HSE06 gives Cs2SrMgBr6 in Fm-3m a volume of 36.6 Å³ per atom.